First-principles data

## trigonal CaInAlF$_6$ [P312], neutral H$_\text{i}$, 27-atom cell, from the pure elements
AM05 results
remark: doubtful: it includes the strain energy of another functional's geometry
defect formation energy: 1.72 eV

## tetragonal BaPtSnGe$_2$ [I4mm], neutral O$_\text{i}$, 25-atom cell, from the pure elements
MACE-MPA-0 (machine-learned potential) results
defect formation energy: -2.59 eV

## trigonal Pt$_5$SSe$_9$ [P3m1], neutral Vac$_\text{Se}$ (site 1 of 9), 45-atom cell, from the pure elements
PET-MAD-S 1.6 (machine-learned potential) results
remark: doubtful: it includes the strain energy of another functional's geometry
defect formation energy: 1.91 eV

## hexagonal Ti$_2$Si$_3$ [P6$_3$/mmc], neutral Vac$_\text{Si}$ (7-fold site), 40-atom cell, Si-rich
r²SCAN results
defect formation energy: 2.22 eV

## tetragonal Mg$_2$ScPd$_3$ [P4/mmm], neutral H$_\text{i}$, 24-atom cell, from the pure elements
PBEsol results
defect formation energy: -0.26 eV

## monoclinic Mn$_6$N [C2/m], neutral Mn$_\text{N}$, 28-atom cell, Mn-rich
r²SCAN results
remark: doubtful
defect formation energy: 6.09 eV

## rhombohedral K$_3$Au$_3$As$_2$ [R-3m], neutral Vac$_\text{K}$ (18-fold site), 32-atom cell, from the pure elements
LDA results
remark: doubtful: it includes the strain energy of another functional's geometry
defect formation energy: 2.01 eV

## La2Pd3Ga4Sn [P-4m2], neutral Ga interstitial, 30-atom cell, from the pure elements
r²SCAN results
defect formation energy: 0.93 eV

## Bi4S3Te3 [Cm], neutral Te-on-Bi antisite (site 3 of 4), 30-atom cell, from the pure elements
r²SCAN+D3(BJ) results
defect formation energy: 1.87 eV

## triclinic InGa$_6$AlP$_8$ [P1], neutral Vac$_\text{Ga}$ (site 2 of 6), 32-atom cell, from the pure elements
PBEsol results
defect formation energy: 2.74 eV

## trigonal Pb$_6$S$_3$Se$_2$Te [P-3m1], neutral Vac$_\text{Se}$, 36-atom cell, from the pure elements
PBEsol results
defect formation energy: 2.10 eV

## trigonal In$_2$AlPSb$_2$ [P3m1], neutral In$_\text{Al}$ (next to 4 Sb), 48-atom cell, from the pure elements
HSE06 results
remark: doubtful: it includes the strain energy of another functional's geometry
defect formation energy: 0.21 eV

## triclinic Pt$_2$GeSi$_2$ [P-1], neutral Vac$_\text{Si}$ (4-fold site), 30-atom cell, from the pure elements
r²SCAN+D3(BJ) results
remark: doubtful: it includes the strain energy of another functional's geometry
defect formation energy: 2.15 eV

## monoclinic Ta$_5$W$_2$VC$_8$ [Cm], neutral Va$_\text{C}$ (next to 6 Ta), 48-atom cell, from the pure elements
PBEsol results
defect formation energy: 0.49 eV

## trigonal Hf$_6$PtTe$_2$ [P31m], neutral Te$_\text{Hf}$ (11-fold site), 27-atom cell, from the pure elements
PBEsol results
defect formation energy: 0.94 eV

## tetragonal La$_8$Si$_5$As [I-4], neutral Vac$_\text{La}$ (site 2 of 2), 28-atom cell, from the pure elements
PET-OMAD-S (machine-learned potential) results
defect formation energy: 2.32 eV

## cubic LaYZnAl [F-43m], neutral Vac$_\text{La}$, 32-atom cell, from the pure elements
TPSS results
remark: doubtful: it includes the strain energy of another functional's geometry
defect formation energy: 2.45 eV

## tetragonal SnGeSi [I-4m2], neutral Vac$_\text{Si}$ (next to 4 Ge), 30-atom cell, from the pure elements
r²SCAN results
defect formation energy: 2.67 eV

## Y6UO12 [R-3], neutral Y vacancy, 38-atom cell, from the pure elements
HSE06 results
remark: doubtful: it includes the strain energy of another functional's geometry
defect formation energy: 14.84 eV

## rhombohedral Cd$_5$Zn$_2$S$_6$Se [R3m], neutral Vac$_\text{Cd}$ (site 2 of 5), 42-atom cell, from the pure elements
MACE-MPA-0 (machine-learned potential) results
defect formation energy: 2.98 eV

## triclinic Sn$_7$Ge$_9$ [P1], neutral Sn$_\text{Ge}$ (site 8 of 9), 32-atom cell, Sn-rich
HSE06 results
remark: doubtful: it includes the strain energy of another functional's geometry
defect formation energy: -0.02 eV

## CuCo2Te4 [I41/amd], neutral Cu-on-Co antisite, 28-atom cell, from the pure elements
r²SCAN-L results
remark: doubtful: it includes the strain energy of another functional's geometry
defect formation energy: 0.98 eV

## Sc3Pt2Ag3 [P31m], neutral Ag vacancy, 24-atom cell, from the pure elements
PBEsol results
defect formation energy: 1.34 eV

## SrSnF6 [P312], neutral F vacancy, 24-atom cell, from the pure elements
r²SCAN results
defect formation energy: 5.12 eV